DFT results

Mo4Mn5CrFe2 (C2/m) by HSE06 hybrid DFT (remark: doubtful: the average over energy may be far from the value at the Fermi level itself, and can even change the other way) => density of states within about 0.4 eV of the Fermi level 0.808 states/eV per atom
MgRh4Ge6 (I-42m), (001) face, 4.5 Å thick by r2SCAN+SOC (remark: doubtful) => density of states within about 0.2 eV of the Fermi level 0.643 states/eV per atom